DFT results

HgS2Sn in #166 / HSE (remark: doubtful: it relaxed to a cell whose proportions differ from the given one's by over 8%) / electron effective mass m* 0.37 m₀